Simulation summary

[HSEsol] Al3PAs2 [P3m1, trigonal], (11-20) surface plane, t_film = 4.0 Å: calculated smallest direct gap = 2.924 eV
[PBEsol] magnesium metavanadate [C2/m, monoclinic], (010) surface plane, t_film = 5.2 Å: calculated smallest direct gap = 2.575 eV
[PBEsol] Ga3PAsSb [Cm]: calculated smallest direct gap = 0.347 eV
[HSE06] diamond cubic silicon [Fd-3m, cubic], (001) surface plane, 8.2-Å-thick slab passivated with hydrogen: calculated smallest direct gap = 2.183 eV [measured: bulk Si (diamond, Fd-3m): smallest direct gap = 3.4 eV (approximate)]